Calculated properties

1. amorphous SiO2 surface with an OH density of 4.1 nm⁻², reaction Mo(CO)6 → Mo(CO)5* + CO at a full inhibitor layer of butyl(dimethylamino)dimethylsilane (bound by SiMe2(nBu)(NMe2) + H* → SiC6H15* + C2H7N; 2.1 per nm²), surface cell area 1.45 nm², p = 10 Pa: transition-state theory on optB88-vdW//r2SCAN+rVV10 (remark: not checked against measurements; one patch of a glass that a learned potential made; the slab has a lower form; with estimated vibrations) Arrhenius parameter E_a for the rate constant from the adsorbed state at 250 °C 1.61 eV, log10 of the rate constant from the adsorbed state in s⁻¹ at 250 °C -3.4, log10 of the backward rate constant (s⁻¹) at 250 °C 9.2, log10 of the reactive uptake coefficient at 250 °C -15.0
2. organosilicate glass (SiCOH) with CH2 as a quarter of its bridges (modelled as Si32C16O48H32), reaction Si-C + HF → Si-F + H-C of one molecule with one Si-C bond, at one 1.86 Å bond picked as typical, with the attacked Si bonded to 2 O and 2 C, and the leaving C to 2 H and 2 Si at angles of 108°, 110° and 118° to the bond, with the molecule beside it, before it reacts: r2SCAN+rVV10 (remark: the glass is a bond-switching model) separation between the Si under attack and the departing C 1.86 Å, interatomic distance from the attacked Si center to the F of the reacting molecule 5.73 Å, distance between the F of the molecule and the transferred H 0.95 Å, distance of the transferred hydrogen atom from the leaving carbon atom 5.33 Å
3. hydroxylated α-Al2O3(0001), with 15.3 bridging OH per nm², recoil ejection of OH from the surface, whole OH group kicked along the outward surface normal, 2 O–Al bonds to the surface, group's O atom 0.86 Å below the topmost atom, 1.37 nm² cell, 0 K: DFT (r2SCAN) (remark: not checked against measurements) ΔE for removal of neutral OH to infinity (all atoms frozen) 6.75 eV
4. amorphous HfO2 surface with an OH density of 6.7 nm⁻², reaction O-H* + HfCl4 → O-HfCl3* + HCl at a full inhibitor layer of benzenethiol (bound by PhSH + OH* → C6H5S* + H2O; 4.2 per nm²), simulation cell cross-section 1.19 nm²: rev-vdW-DF2//r2SCAN+rVV10 (remark: not checked against measurements; from a constrained structure, not a true saddle; one patch of a glass that a learned potential made; other bonds change too) E_TS relative to the separated reactants 1.51 eV, activation barrier relative to the adsorbed state 1.81 eV, increase in TS energy caused by the inhibitor, relative to the uninhibited surface, each at its best site 2.82 eV
5. gaseous cod, name: 1,5-cyclooctadiene: CCSD(T)//ωB97X-D3(BJ) ionization energy without geometry relaxation 9.19 eV, AIE 8.75 eV
6. gas-phase abstraction Ru(dmbd)(CO)3 + NH2 → Ru(CH3C(CH2)C(CH2)CH2)(CO)3 + NH3, dmbd: 2,3-dimethylbutadiene: transition-state theory with Eckart tunneling on ωB97M-V//ωB97X-D3(BJ) (remark: not checked against measurements) base-10 logarithm of the limiting high-pressure rate constant k_∞ in cm³ molecule⁻¹ s⁻¹ at 100 °C -16.7, base-10 logarithm of the limiting high-pressure rate constant k_∞ in cm³ molecule⁻¹ s⁻¹ at 200 °C -16.1, base-10 logarithm of the limiting high-pressure rate constant k_∞ in cm³ molecule⁻¹ s⁻¹ at 300 °C -15.7, base-10 logarithm of the limiting high-pressure rate constant k_∞ in cm³ molecule⁻¹ s⁻¹ at 400 °C -15.3
7. an adlayer of CHC on Pt(111), 1.29 nm² cell: RPBE//rev-vdW-DF2 (remark: the surface itself rearranges) mean reaction energy per adsorbate for forming the adlayer from CH4(g) and H2(g), at 3.1 nm⁻² 3.70 eV, mean reaction energy per adsorbate for forming the adlayer from CH4(g) and H2(g), at 4.7 nm⁻² 3.74 eV, mean reaction energy per adsorbate for forming the adlayer from CH4(g) and H2(g), at 5.4 nm⁻² 3.80 eV, mean reaction energy per adsorbate for forming the adlayer from CH4(g) and H2(g), at 6.2 nm⁻² 4.01 eV
8. a-Al2O3-coated SnO(001), O atom (bonded to 4 Sn at 2.18 to 2.24 Å; 7.6 Å into the SnO from the interface) in a stack: r2SCAN ΔSCF on HSE06+D3(BJ) geometries (remark: atoms' shifts narrowly missed their lab check; one small model of the interface) ΔBE(O 1s) vs. the SnO interior mean 0.01 eV
9. SiO2 on Si(001) (model 2), O atom (bonded to 2 Si at 1.61 to 1.64 Å with an angle of 148°; 2.6 Å from the defect's centre; 0.4 Å into the amorphous SiO2 from the interface) at interstitial H (charge +1; 0.2 Å into the Si from the interface) in a stack: r2SCAN ΔSCF on HSE06 geometries (remark: atoms' shifts narrowly missed their lab check; one small model of the interface; includes a wider rearrangement of the stack; atoms move off their sites) O 1s XPS peak shift toward higher binding energy from the average position inside the amorphous SiO2 before the defect is introduced -0.30 eV
10. first intermediate in the cleavage of the Si–O bond of the SiO2 cluster model Si(OSiH3)F2-OSiH3 by HF in aqueous solution, 2 further explicit waters, etchant at 1 mol/L, associative path; at this point: adduct: B3LYP-D4/C-PCM Si-O bond distance (bond to the leaving group) 1.669 Å
11. polar orthorhombic (Pca21) Hf0.5Zr0.5O2 with Te on 3.12% of the cation sites, stress-free, one quasi-random Zr16Hf15TeO64 cell, uniform polarization reversal with the polar and spacer layers swapping roles: r2SCAN+rVV10 (remark: this method missed its lab check; another path to the same state is lower; real films switch at far lower fields) intrinsic coercive field for forward switching, from the steepest slope of the energy path 16.2 MV/cm, intrinsic coercive field for backward switching, from the steepest slope of the energy path 16.4 MV/cm
12. O vacancy in the vicinity of the a-InGa3Zn2O8/a-Al2O3 interface, mixed Ga/In/Zn coordination (1/1/1), 4.9 Å inside a-InGa3Zn2O8 from interface 1: HISS (remark: one site in one model; a metastable level in HSE06; the glass itself may hold the carrier; the same calculation in HSE06 missed its lab check) trap energy E_T − E_V for the +1/0 transition, with respect to the a-InGa3Zn2O8 valence band 3.31 eV
13. Al–I bond cleavage (Al(CH3CH(CH2)CH3)2I* → Al(CH3CH(CH2)CH3)2* + I*) on the Al termination of γ-TiAl(110): optB88-vdW//rev-vdW-DF2 (remark: the same calculation in rev-vdW-DF2 missed its lab check; only an estimate, as no saddle converged) E_a from the adsorbed reactant 0.04 eV, apparent activation barrier, referenced to the gas-phase reactant -1.55 eV
14. wurtzite polymorph of ZnO, (0001)-oriented film at 0% epitaxial strain, biaxial, uniform switching through the hexagonal layered (h-BN-type) phase: HSE06 on r2SCAN+rVV10 geometries computed energy band gap (at the transition state) 2.86 eV
15. Cu7Cd4As (space group Pnnm), r2SCAN structure, axes c < a < b: LAK + Boltzmann transport with a constant mean free path (remark: the same calculation in r2SCAN missed its lab check; a component's sign depends on the scattering that is assumed) low-field ordinary Hall constant at 295 K for a field applied along the a direction (positive if hole-like) -0.149 ×10⁻¹⁰ m³/C, normal Hall coefficient at 295 K (low field along b, negative for n-type conduction) -0.244 ×10⁻¹⁰ m³/C, ordinary Hall coefficient R_0 in the low-field limit (T = 295 K, H ∥ c, negative for electrons) 1.68 ×10⁻¹⁰ m³/C, ordinary R_H at 295 K (low-field limit, directional average, negative if electron-like) 0.429 ×10⁻¹⁰ m³/C
16. GaN (space group P63mc) doped with 2.7×10²¹ cm⁻³ Ge (6.25% of the N sublattice), non-SOC calculation, ordered array of neutral impurities, host at its undoped r2SCAN lattice constants: TASK on r2SCAN geometries (remark: not checked against measurements; the valence band edge is ill-defined) computed mean energy of the second-lowest minority-spin impurity band in the gap (above the valence band edge) 1.11 eV, computed bottom of the second-lowest minority-spin impurity band in the gap (above the valence band edge) 0.83 eV, computed top of the second-lowest minority-spin impurity band in the gap (above the valence band edge) 2.39 eV, filling of the second-lowest minority-spin impurity band in the gap 83 %, share on Ge of the second-lowest minority-spin impurity band in the gap 32 %, neighbor-atom character around Ge of the second-lowest in-gap impurity band in the minority-spin channel 27 %